Calculated properties

La2RuCo3 in No. 194 / r2SCAN / electronic DOS in a window of about ±0.4 eV centered on the Fermi energy 1.234 states/eV per atom